Computed values

amorphous SiOCN with 11 at.% H (Si$_{40}$O$_{40}$N$_{18}$C$_{10}$H$_{14}$ model), reaction Si-C + HCl → Si-Cl + H-C of one molecule with one Si-C bond, at one 1.98 Å bond picked for a low product, with the attacked Si bonded to 2 O, 1 N and 1 C, and the leaving C to 2 H and 2 Si at angles of 97°, 109° and 140° to the bond
functional: r2SCAN on r2SCAN+rVV10 geometries
remark: barely checked against measurements; the glass is a bond-switching model; other bonds change too; probably about 0.2 eV too low, to judge by coupled cluster on molecules
E(TS) − E(free molecule) − E(empty glass): 1.58 eV
activation energy relative to the molecule's lowest-energy state next to the bond: 1.88 eV

α-cristobalite SiO2(101) with 4.9 single silanols per nm², reaction O-Co(C5H5)* + NH3 → O-Co(NH2)* + CpH (co-reactant's ligand exchange; following O-H* + CoCp2 → O-Co(C5H5)* + CpH; the grafted Co is bonded to one O and one OH of the surface), 1.63 nm² cell
functional: ωB97M-V//r2SCAN+rVV10
remark: r2SCAN+rVV10 missed its lab check on barriers; a spin crossing wasn't calculated; its electronic state is in doubt; the reference surface isn't in its lowest form
E$_{TS}$ relative to separated reactants: 0.77 eV

(100)-oriented germanium (2×1 surface, 1 OH + 1 H on each dimer, all OH on one side of the dimer row), etch step (*Ge)2(*GeH)Ge(OH) + HCl(g) → (*Ge)(*GeH)GeCl(OH) + *GeH (HCl breaking the Ge-Ge back bond), Ge site (starting bonds O 1.80, Ge 2.44, Ge 2.45, Ge 2.52 Å) whose 2.45 Å bond is broken, cell area 1.28 nm²
functional: HSE06-D3(BJ)//r2SCAN+rVV10 with a ωB97M-V cluster correction
remark: r2SCAN+rVV10 missed its lab check on barriers; a higher saddle may lie on the way; a lower path may exist; the saddle covers only a later part of the step
TS energy relative to isolated reactants: 1.68 eV

amorphous Al2SiO5, reaction Al-O + H2 → Al-H + H-O of one molecule with one Al-O bond, at one 1.76 Å bond picked as typical, with the attacked Al bonded to 4 O, and the leaving O to 3 Al at angles of 114° and 128° to the bond
functional: rev-vdW-DF2 on r2SCAN+rVV10 geometries
remark: barely checked against measurements; a learned potential made the glass; probably about 0.2 eV too low, to judge by coupled cluster on molecules; the search is unsure in glasses with a metal; the attacked bond doesn't fully break; a higher saddle may lie on the way
E(TS) − E(free molecule) − E(empty glass): 2.50 eV
activation energy relative to the molecule's lowest-energy state next to the bond: 2.46 eV

La$_{2}$Si$_{2}$O$_{7}$ (amorphous), reaction Si-O + NH3 → Si-NH2 + H-O of one molecule with one Si-O bond, single typical site, bond length 1.71 Å, target Si coordination: 4 O, leaving O coordination: 2 Si and 1 La, angles to the bond at O: 88°, 127°
functional: PBE0-D3(BJ) on r2SCAN+rVV10 geometries
remark: barely checked against measurements; a learned potential made the glass; other bonds change too; probably about 0.2 eV too low, to judge by coupled cluster on molecules; the search is unsure in glasses with a metal; the highest of 2 saddles; includes a lasting rearrangement of the glass; a higher saddle may lie on the way
E(TS) − E(free molecule) − E(empty glass): 2.16 eV

amorphous SiO$_{2}$ network averaging 1/6 OH group per Si atom (model stoichiometry Si$_{36}$O$_{75}$H$_{6}$), reaction Si-O + H2S → Si-SH + H-O of one molecule with one Si-O bond, for one 1.61 Å Si–O bond chosen for its low-energy transition state, attacked Si coordinated by 4 O, leaving O by 2 Si, Si–O–Si angle 140°
functional: rev-vdW-DF2 on r2SCAN+rVV10 geometries
remark: barely checked against measurements; the glass is a bond-switching model; probably about 0.2 eV too low, to judge by coupled cluster on molecules; the highest of 2 saddles
E(TS) − E(free molecule) − E(empty glass): 0.94 eV
activation energy relative to the molecule's lowest-energy state next to the bond: 1.46 eV

Si$_{52}$N$_{56}$H$_{16}$ supercell representing Si-rich amorphous SiN:H with 13 at% H, reaction Si-H + NH3 → Si-NH2 + H2 of one molecule with one Si-H bond, single site chosen for low TS energy, bond length: 1.48 Å, attacked Si coordination: 1 H + 3 N, leaving H coordination: 1 Si
functional: r2SCAN on r2SCAN+rVV10 geometries
remark: barely checked against measurements; the glass is a bond-switching model; other bonds change too; probably about 0.2 eV too low, to judge by coupled cluster on molecules; a higher saddle may lie on the way
E(TS) − E(free molecule) − E(empty glass): 1.05 eV

hydrogen-free silicon oxycarbide glass with 9 atomic percent carbon (simulated as Si$_{42}$C$_{10}$O$_{64}$), reaction Si-O + CH3OH → Si-OCH3 + H-O of one molecule with one Si-O bond, for one 1.67 Å Si–O bond chosen for its low-energy transition state, attacked Si coordinated by 4 O, leaving O by 2 Si, Si–O–Si angle 133°
functional: rev-vdW-DF2 on r2SCAN+rVV10 geometries
remark: barely checked against measurements; the glass is a bond-switching model; probably about 0.2 eV too low, to judge by coupled cluster on molecules
E(TS) − E(free molecule) − E(empty glass): -0.29 eV

Ta$_{2}$O$_{5}$ (amorphous), reaction Ta-O + H2S → Ta-SH + H-O of one molecule with one Ta-O bond, attack on Ta bonded to 6 O, cleaving one typical 2.02 Å bond to O that bridges 2 Ta at 167°
functional: r2SCAN on r2SCAN+rVV10 geometries
remark: barely checked against measurements; a learned potential made the glass; probably about 0.2 eV too low, to judge by coupled cluster on molecules; the search is unsure in glasses with a metal; the attacked bond doesn't fully break
E(TS) − E(free molecule) − E(empty glass): 2.95 eV

otherwise H-covered 3C-SiC(001)-2×1, reaction H(g) + CH3* → CH4(g) (abstraction by a radical) at a surface Si atom, a neighbouring Si bears H, 1.52 nm² cell
functional: HSE06-D3(BJ)//r2SCAN+rVV10
remark: r2SCAN+rVV10 missed its lab check on barriers; a higher saddle may lie on the way
E$_{TS}$ relative to separated reactants: 0.82 eV
energy barrier of the reverse surface reaction, from adsorbed products: 2.03 eV

Zn$_{2}$SiO$_{4}$ (amorphous), reaction Si-O + NH3 → Si-NH2 + H-O of one molecule with one Si-O bond, single site picked for low TS energy, d(Si–O) = 1.6 Å, attacked Si coordination 4 O, leaving O coordination 1 Si + 1 Zn, ∠Si–O–Zn = 109°
functional: PBE0-D3(BJ) on r2SCAN+rVV10 geometries
remark: barely checked against measurements; a learned potential made the glass; other bonds change too; probably about 0.2 eV too low, to judge by coupled cluster on molecules; the search is unsure in glasses with a metal; leaves out any barrier to the bond's final parting; includes a lasting rearrangement of the glass
E(TS) − E(free molecule) − E(empty glass): 0.23 eV

WO$_{3}$ (amorphous), reaction W-O + HCl → W-Cl + H-O of one molecule with one W-O bond, attack on W bonded to 4 O, cleaving one typical 1.81 Å bond to O that bridges 2 W at 124°
functional: r2SCAN+rVV10
remark: barely checked against measurements; a learned potential made the glass; its cells are open ones, with large voids; probably about 0.2 eV too low, to judge by coupled cluster on molecules; the search is unsure in glasses with a metal; the attacked bond doesn't fully break
E(TS) − E(free molecule) − E(empty glass): 0.50 eV
activation energy relative to the molecule's lowest-energy state next to the bond: 1.03 eV

GeS$_{2}$ (amorphous), reaction S-S + CH3OH → S-OCH3 + H-S of one molecule with one S-S bond, at one 2.06 Å bond picked for a low product, with the attacked S bonded to 1 S and 1 Ge, and the leaving S to 1 S and 1 Ge at an angle of 95° to the bond
functional: rev-vdW-DF2 on r2SCAN+rVV10 geometries
remark: barely checked against measurements; a learned potential made the glass; probably about 0.2 eV too low, to judge by coupled cluster on molecules; the highest of 2 saddles
E(TS) − E(free molecule) − E(empty glass): 2.52 eV
activation energy relative to the molecule's lowest-energy state next to the bond: 2.88 eV

a-SiC:H (42 at.% H, Si$_{40}$C$_{44}$H$_{60}$), reaction Si-Si + H2S → Si-SH + H-Si of one molecule with one Si-Si bond, at a 2.47 Å bond chosen as representative, where the Si under attack is bound to 3 C and 1 Si and the departing Si to 3 C and 1 Si, the latter's back bonds at 101°, 110° and 119° to the bond
functional: rev-vdW-DF2 on r2SCAN+rVV10 geometries
remark: barely checked against measurements; the glass is a bond-switching model; probably about 0.2 eV too low, to judge by coupled cluster on molecules
E(TS) − E(free molecule) − E(empty glass): 2.60 eV
activation energy relative to the molecule's lowest-energy state next to the bond: 0.55 eV

GaN(0001):F (3 F per 4 top Ga), ligand transfer F* + AlCl(CH3)2 → CH3* + AlFCl(CH3), which hands CH3 to a top Ga atom (originally bonded to 3 N and 3 F), 1.40 nm² slab cell
functional: ωB97M-V//r2SCAN+rVV10
remark: r2SCAN+rVV10 missed its lab check on barriers; a barrierless path may exist; a bond has opened before the start, over an unknown barrier; the polar slab has an unscreened field
transition state energy with respect to the separated reactants: -2.94 eV
transition-state energy relative to the adsorbed products: 1.50 eV

organosilica glass (SiCOH) with Si:CH3 = 3:1 (model composition Si$_{30}$C$_{10}$O$_{55}$H$_{30}$), reaction Si-CH3 + H2S → Si-SH + CH4 of one molecule with one Si-CH3 bond, lowest obtained in a survey of bonds of the same type
functional: rev-vdW-DF2 on r2SCAN+rVV10 geometries
remark: barely checked against measurements; the glass is a bond-switching model; probably about 0.2 eV too low, to judge by coupled cluster on molecules
E(TS) − E(free molecule) − E(empty glass): 1.90 eV

amorphous Na2Si2O5, reaction Na-O + NH3 → Na-NH2 + H-O of one molecule with one Na-O bond, at one 2.24 Å bond picked as typical, with the attacked Na bonded to 5 O, and the leaving O to 1 Si and 3 Na at angles of 86°, 116° and 120° to the bond
functional: rev-vdW-DF2 on r2SCAN+rVV10 geometries
remark: barely checked against measurements; a learned potential made the glass; other bonds change too; probably about 0.2 eV too low, to judge by coupled cluster on molecules; the search is unsure in glasses with a metal; the attacked bond doesn't fully break; includes a lasting rearrangement of the glass; a higher saddle may lie on the way
E(TS) − E(free molecule) − E(empty glass): 1.90 eV

Si$_{3}$N$_{4}$ (amorphous, surface F: 4.3 nm⁻², surface NH: 4.3 nm⁻²), etch step (*N)SiF3 + FNO(g) → *N(NO) + SiF4(g) (FNO breaking the last Si-N back bond; once the site has reacted with 2 HF), Si center with bond distances of 1.57, 1.58 and 1.58 Å to F and 1.67 Å to N before reaction, 1.67 Å bond cleaved, 1.16 nm² simulation cell
functional: HSE06-D3(BJ)//r2SCAN+rVV10
remark: r2SCAN+rVV10 missed its lab check on barriers; a lower path may exist; its edge-sharing tetrahedra may be unusually reactive; one patch of a glass that a learned potential made; one site of one small amorphous model; the surface is metastable, as it has a lower form
TS energy relative to isolated reactants: 0.29 eV

As$_{2}$Se$_{3}$ (amorphous), reaction As-Se + NH3 → As-NH2 + H-Se of one molecule with one As-Se bond, single reaction site chosen for low E$_{TS}$ and low E$_{product}$, 2.43 Å bond, first shell of attacked As: 3 Se, of leaving Se: 2 As, θ(As–Se–As) = 91°
functional: PBE0-D3(BJ) on r2SCAN+rVV10 geometries
remark: barely checked against measurements; a learned potential made the glass; probably about 0.2 eV too low, to judge by coupled cluster on molecules
E(TS) − E(free molecule) − E(empty glass): 0.68 eV
activation energy relative to the molecule's lowest-energy state next to the bond: 1.00 eV

mono-I-terminated Si(100)-(2×1) (one I bonded to each dimer atom), etch step (*Si)2(*SiI)SiI + Br(g) → (*Si)2SiIBr + *SiI• (Br• breaking the Si-Si dimer bond), 1.18 nm² slab cell
functional: rev-vdW-DF2//r2SCAN+rVV10
remark: r2SCAN+rVV10 missed its lab check on barriers; includes the strain of a crowded layer; semilocal DFT tends to lower or remove radicals' barriers; without the halogen atom's spin-orbit coupling
transition state energy with respect to the separated reactants: 0.14 eV